{"formula": "1T-HfS2", "sg": "P-3m1", "xc": "rev-vdW-DF2", "lowest zone-centre optic mode frequency (negative when imaginary) [cm^-1]": 148.1, "Tr(κL)/3 at room temperature [W/(m·K)]": 11.72, "in-plane (⊥ c) lattice thermal conductivity at room temperature [W/(m·K)]": 16.14, "average lattice thermal conductivity of the isotopically pure crystal at room temperature [W/(m·K)]": 11.81}
{"formula": "ScTi5W2Zn4", "sg": "I4/mmm", "xc": "r2SCAN+D3(BJ)", "E_form [eV/atom]": -0.2}
{"formula": "La2Zn2Sn", "sg": "Immm", "xc": "hybrid DFT (HSE06)", "calculated bandgap energy [eV]": 0.0}
{"formula": "Br5Cd2ClSr", "sg": "Cm", "xc": "PET-OMAD-S (machine-learned potential)", "remark": "without LO-TO splitting", "maximum zone-center phonon frequency (no LO-TO splitting) [cm^-1]": 192}
{"formula": "La3Ni2", "sg": "Fmmm", "xc": "DFT (r2SCAN)", "lattice parameter along the a axis [Å]": 5.005, "b-axis length [Å]": 5.046, "c [Å]": 20.59, "density [g/cm^3]": 6.821, "average nearest-neighbor distance [Å]": 2.986, "average distance between Ni and its 8 nearest neighbours [Å]": 3.042}
{"formula": "GaIn2Sb3", "sg": "Imm2", "xc": "M06-SX", "calculated bandgap energy [eV]": 0.4}
{"formula": "Al2C2HfV3", "sg": "P3m1", "xc": "PET-OMat-S (machine-learned potential)", "G_Hill [GPa]": 104.3, "E_VRH [GPa]": 252.4, "stiffness matrix element C11 [GPa]": 268.3, "stiffness matrix element C12 [GPa]": 59.05, "stiffness matrix element C13 [GPa]": 96.89, "stiffness matrix element C33 [GPa]": 267.4}
{"formula": "P4ReTaW2", "sg": "P-6m2", "xc": "mBEEF", "atomic volume [Å3/atom]": 14}
{"formula": "I4MgRb2", "sg": "I4/mmm", "xc": "DFT-PBEsol", "remark": "without LO-TO splitting", "maximum zone-center phonon frequency (no LO-TO splitting) [cm^-1]": 190}
{"formula": "Au2AgSb2Sn", "sg": "P-4m2", "xc": "DFT-PBEsol", "near-Fermi-level density of states (DOS, window half-width ≈ 0.2 eV) [states/eV per atom]": 0.298, "unscreened plasma energy averaged over polarisation directions [eV]": 5.146, "Drude plasma frequency for light polarized in the basal plane [eV]": 4.852, "intraband plasma energy for polarisation parallel to the c axis [eV]": 5.688, "orientation-averaged ρλ product [10⁻¹⁶ Ω m²]": 15.63, "in-plane ρλ product [10⁻¹⁶ Ω m²]": 16.41}
{"formula": "Cu4Mo", "sg": "I4/m", "xc": "r2SCAN+rVV10", "E_form [eV/atom]": 0.3}
{"formula": "CaYAgIn", "sg": "F-43m", "xc": "DFT (r2SCAN)", "remark": "doubtful: two programs disagree under PBEsol", "electron-phonon interaction constant lambda": 0.478}
{"formula": "LaMoO6Ra2", "sg": "Fm-3m", "case": "-0.5% (001) biaxial strain", "xc": "DFT (r2SCAN)", "calculated bandgap energy [eV]": 0.0}
{"formula": "cinnabar (HgS)", "sg": "P3221", "case": "-0.8% biaxial strain in the (11-20) plane", "xc": "r2SCAN+D3(BJ)", "energy relative to the unstrained structure [meV/atom]": 0.506, "⟨σ∥⟩ (tension positive) [GPa]": -0.427}
{"formula": "AgPt5", "sg": "P4/mmm", "xc": "LDA (VWN)", "remark": "doubtful", "near-Fermi-level density of states (DOS, window half-width ≈ 0.2 eV) [states/eV per atom]": 1.459}
{"formula": "Cu2PbS2Se", "sg": "Imm2", "xc": "DFT (r2SCAN)", "near-Fermi-level density of states (DOS, window half-width ≈ 0.2 eV) [states/eV per atom]": 0.624}